{"compound": "W₂Ta", "space_group": "Cmcm", "method": "EAM (force field)", "remark": "without LO-TO splitting", "highest optical phonon frequency at Γ [cm-1]": 214}
{"compound": "B₃N₂P", "space_group": "R32", "method": "HSE06", "calculated band-gap energy [eV]": 2.67}
{"compound": "Sr₂CaMgZn₂N₄", "space_group": "Amm2", "method": "mTASK", "harmonic mean of the directional hole effective masses [mₑ]": 0.798}
{"compound": "PdSe₂F", "space_group": "C222₁", "system": "under uniaxial strain of +2% in the [100] direction", "method": "MACE-MPA-0 (machine-learned potential)", "volume per atom [A^3/atom]": 20.2}